crystal  space group  case  method  remark  result
SiO2/4H-SiC (polar faces)  -  C atom (bonded to 2 H at 1.08 to 1.09 Å and 2 Si at 1.95 to 1.98 Å; bonded to the added H; 0.7 Å into the amorphous SiO2 from the interface at the Si face (0001) of 4H-SiC) at interstitial H (charge 0; spin moment 1 μB; 1.2 Å into the amorphous SiO2 from the interface at the Si face (0001) of 4H-SiC) in a stack  HSE06 hybrid DFT  one small model of the interface  q_C (IAO, ground state) -0.81 e
HfZrO4  Pc  N on O's site next to Si on Hf's site, polar orthorhombic phase, Hf and Zr in alternate (001) planes, charge +2, at a 4-fold site of O, C1 symmetry, local vibrational mode: the highest of 4, mainly a stretch of O-N  r2SCAN meta-GGA  -  modal KE fraction (O neighbour, 1.37 Å from defect N) 0.51; fractional contribution of the defect's nitrogen atom to the kinetic energy of the mode 0.47
reaction Ti(N(CH3)2)2Cl2* → Ti(N(CH3)2)2Cl* + Cl* on Al-terminated Al3Ti(110) precovered with 8.6 C per nm²  -  1.4 nm² of surface per periodic cell  harmonic transition-state theory on optB88-vdW//rev-vdW-DF2  the same calculation in rev-vdW-DF2 missed its lab check on clean surfaces' barriers; the surface itself rearranges; the layer rearranges into a lower form than its reference; it may split as it lands; the layer has a lower arrangement that the search missed; the barrier may be too high, as the path starts above the reactants' lowest state; counts from the reactant's rearranged layer; may include a further rebuilding of the surface; the barrier may be too low, as DFT didn't follow the whole path  log10(k_1/s⁻¹), forward step, T = 200 °C 7.2; log10(k_1/s⁻¹), forward step, T = 300 °C 8.2; log10(k_1/s⁻¹), forward step, T = 400 °C 8.9
clean (-111)-oriented monoclinic HfO2 surface  -  C atom (in CO; bonded to O, and to Hf of the surface) of the adsorbed product of the step CCTBA → CO* + C11H10Co2O5* (CCTBA dissociates at its Co-C bond), 0.76 nm⁻² coverage  r²SCAN+rVV10  the product may have lower forms  bond distance R(C–O) 1.12 Å; d(C–Hf_surf) 2.51 Å; height h above the top non-H atom of the adsorbate-free slab 1.2 Å
hydroxylated β-Ga2O3(010), with 5.8 terminal OH and 5.8 bridging OH per nm²  -  reaction O-H* + WF6 → O-WF5* + HF (first ligand exchange), 1.37 nm² cell  RPBE//r²SCAN+rVV10  r2SCAN+rVV10 missed its lab check on barriers; a higher saddle may lie on the way; a lower path may exist; a more strongly bound state lies off this path  transition-state energy relative to the adsorbed state 0.60 eV
protolysis NiCl2 + CH3C(O)OH → Ni(CH3C(O)O)Cl + HCl (gas phase)  -  -  PBE0-D3(BJ)//ωB97X-D3(BJ)  the same calculation in ωB97M-V missed its lab check on transition metals' reaction enthalpies  Δ_rH(298 K) -0.8 kJ mol⁻¹
bare Ru(0001)  -  surface Ru atom (bonded to H and 9 Ru; level with the adsorbate-free surface's top heavy atom; one of 4 alike) beside intact adsorbed Hf(NEt2)4, coverage 0.63 per nm²  r²SCAN+rVV10  -  bond distance R(Ru–H) 1.99 Å; d_min(Ru–Ru) 2.55 Å; longest Ru–Ru bond 2.72 Å
polar Pca2₁ ZrO2 with cation-site fractions of 3.12% La and 3.12% V  -  zero external stress, random alloy modelled by one Zr30LaVO64 SQS  DFT-LDA  not checked against measurements  B_VRH 199 GPa; polycrystalline shear modulus in the Hill approximation 98 GPa
zinc-blende GaP  F-43m  Tc on Ga's site, charge -1, spin 1/2, about C3v symmetry, nucleus: P with 4 Ga at 2.35 to 2.36 Å, 5.88 Å from the atom with the most spin, mean of 3 alike  HSE06 hybrid DFT  the isotropic part lacks core polarization  ³¹P principal hyperfine coupling constant (smallest in magnitude) 47.0 MHz; intermediate-magnitude principal value of the ³¹P hyperfine tensor 48.4 MHz; largest-magnitude principal value of the ³¹P hyperfine tensor 53.7 MHz
hydroxylated anatase TiO2(001), with 4.7 terminal OH per nm²  -  O atom (in ClMoO2; bonded to Mo, and to Ti of the surface) of the adsorbed product of the step O-H* + MoO2Cl2 → O-MoO2Cl* + HCl, coverage 0.78 per nm²  HSE06 ΔSCF on r²SCAN+rVV10 geometries  its lab check passed, but had no case like this; the real surface's full reconstruction is left out; the product may have lower forms  O 1s binding energy shift relative to the substrate peak 0.78 eV
amorphous indium gallium oxide with an atomic In:Ga ratio of 2:1  -  In atom (with a share of the trapped electrons; neighbours O at 2.09, 2.11, 2.14 and 2.45 Å; nearest metal In at 2.81 Å; 3.11 Å from the defect) at interstitial H (charge -1; as a hydroxyl; nearest metals Ga at 2.4 Å, In at 2.6 Å, Ga at 2.8 Å, In at 3.0 Å and In at 3.1 Å)  r²SCAN ΔSCF  not checked against measurements; a learned potential made the glass; metals trap two of the electrons, and in HSE06 such forms are almost never as stable as charge +1; without the cell's charged background, about 0.2 eV higher per unit of positive charge  In 3d XPS binding energy shift vs. the mean over In atoms in the defect-free film -0.31 eV
the aqueous oxidation of the Al-N bond of Al(OH)2(H2O)-NH2 (a cluster model of AlN) by Br2  -  3 further explicit waters, etchant at 1 mol/L, multistep oxidation  ωB97M-V/SMD//B3LYP-D4  this method missed its lab check; the metal has fewer neighbors than in many solids, so may react far more easily than its film; the metal may hold too few waters; ωB97M-V's barriers on metals are below measured ones  Gibbs free energy barrier at 25 °C (largest rise from the reactants or any preceding minimum) 99.3 kJ mol⁻¹; log10 k (Eyring, per bond, k in s⁻¹, 25 °C, 1 M etchant) -4.6
gas-phase reaction [Ba(OMe)2]2 → 2 Ba(OMe)2  -  -  a collision-limit estimate on PBE0-D3(BJ)  not checked against measurements  log₁₀ of the upper-bound high-pressure-limit rate coefficient in s⁻¹ at 200 °C -1.7; log₁₀ of the upper-bound high-pressure-limit rate coefficient in s⁻¹ at 300 °C 1.9; log₁₀ of the upper-bound high-pressure-limit rate coefficient in s⁻¹ at 400 °C 4.5
the aqueous cleavage of the Sn-O bond of Sn(CH3)2(OH)-OSn(OH)2CH3 (a cluster model of a tin-oxo resist) by H3PO4  -  3 further explicit waters, etchant at 1 mol/L, a path on which the metal first binds the new group  LC-ωPBE-D3(BJ)/SMD//B3LYP-D4  this method missed its lab check; no saddle was found, so a constrained structure stands in for it; includes the metal's uptake of water; the metal may hold too few waters; forms with a further bridge, which can be much lower, were left out  Gibbs energy at 25 °C of the second transition state, where the tin–oxygen bond breaks, referenced to infinitely separated reactants -18.6 kJ mol⁻¹
α-alumina  -  Zn-vacancy pair (Zn_{Al}–V_{O}), charge +2, spin 1/2, about C1 symmetry, nucleus: O with 4 Al at 1.86 to 1.98 Å, 2.69 Å from the atom with the most spin, mean of 2 alike  HSE06 hybrid DFT  -  ¹⁷O A_iso -2.83 MHz; ¹⁷O anisotropic HFCC A_aniso (A∥ = A_iso + 2A_aniso) -4.13 MHz; ¹⁷O quadrupolar coupling constant C_Q 1.90 MHz; quadrupolar asymmetry parameter η_Q 0.64; Voronoi spin population of the atom 0.023 electrons; s contribution to the site's PAW-sphere spin magnetisation 0.001 electrons
hexagonal lanthanum oxide  -  vacancy-H pair (V_{O}–H_{i}), charge +1, at a 6-fold site of O, D3d symmetry, local vibrational mode: the 2nd highest of 2, 2-fold degenerate  RPBE at r²SCAN's lattice  the H fills the vacancy  harmonic wavenumber for a supercell of 70 lattice sites with single-k-point sampling 716 1/cm
reaction SiF2N(CH3)2* → N(CH3)2* + SiF2* on Si/Ti-terminated C54-TiSi2(131) (axes a < b < c)  -  -  harmonic transition-state theory on r²SCAN+rVV10//rev-vdW-DF2  the same calculation in rev-vdW-DF2 missed its lab check on barriers  log10(k_1/s⁻¹), forward step, T = 200 °C 7.3; log10(k_1/s⁻¹), forward step, T = 300 °C 8.4; log10(k_1/s⁻¹), forward step, T = 400 °C 9.1; log10 of the reverse rate constant in s⁻¹ at 300 °C, per site at unit coverages 9.5
the aqueous cleavage of the In-N bond of In(OH)F(H2O)-NHIn(OH)2(H2O) (a cluster model of InN) by HCl  -  3 further explicit waters, etchant at 1 mol/L, its parts already together, a path on which the metal first binds the new group  r²SCAN-D4/SMD//B3LYP-D4  this method missed its lab check; the change with temperature is unreliable; the metal has fewer neighbors than in many solids, so may react far more easily than its film; the metal may hold too few waters; ωB97M-V's barriers on metals are below measured ones; forms with a further bridge, which can be much lower, were left out  base-10 logarithm of the per-bond Eyring rate in s⁻¹ at 80 °C and a pre-associated etchant concentration of 1 mol L⁻¹ 4.0
single H atom inserted into amorphous Ru80P20  -  one simulation box, energy maximum along the lowest-barrier percolating route, surrounded by Ru at 1.70, 1.72 and 1.82 Å  r2SCAN meta-GGA  a learned potential made the glass  net Bader charge of the hydrogen atom -0.18 e; approx. partial volume V_H 3.3 Å3; largest single-atom displacement in the host matrix (species: Ru) 0.37 Å
wurtzite aluminum nitride  P63mc, hexagonal  B-Li pair (B_{Al}–Li_{Al}), charge -2, atom: Li with 4 N at 2.01 to 2.12 Å, part of the defect  HSE06 ΔSCF on r²SCAN geometries  such values missed their lab check, which had only other elements  Li 1s core-level binding energy shift relative to substitutional Li on the Al site in charge state -2 0.20 eV
amorphous In-Ga-Zn oxide (In:Ga:Zn = 1:4:1)  -  O atom (bonded to 1 In and 2 Ga at 1.85 to 2.11 Å), defect-free, quenched sample 3  LAK on r²SCAN geometries  such values missed their lab check; a learned potential made the glass  oxygen-17 quadrupolar coupling C_Q 5.13 MHz
reaction RhCl(CO)2* → RhCl(CO)* + CO* on Si-terminated MnP-type RhSi(011) (axes b < a < c) precovered with 20.2 Rh per nm²  -  1.58 nm² of surface per periodic cell  harmonic transition-state theory on rev-vdW-DF2  this method missed its lab check on clean surfaces' barriers; the surface itself rearranges; an adsorbed state may be short-lived; it may split as it lands; may be too fast, as any rise to the separated fragments isn't counted  log10(k_1/s⁻¹), forward step, T = 200 °C 11.0; log10(k_1/s⁻¹), forward step, T = 300 °C 11.3; log10(k_1/s⁻¹), forward step, T = 400 °C 11.6
diamond-cubic germanium  Fd-3m, cubic  Si-Si pair (Si_{Ge}–Si_{Ge}), q = 0, D_3d, experimental lattice constants  HSE06 hybrid DFT  -  silicon–silicon bond distance in the defect centre (cell of 64 sites, Brillouin zone sampled at one point) 2.372 Å
Zn7MgSe8  F-43m, cubic  P-on-Se substitution (P_{Se}), ordered alloy, 16e, local environment 3Zn+1Mg, average bond 2.47 Å  r²SCAN with HSE06 band edges + a polaron self-interaction correction  may be too deep; the host's gap may be too narrow; this method missed its lab check  (0/-) charge transition level above the VBM 0.86 eV; (0/-) charge transition level below the CBM 1.64 eV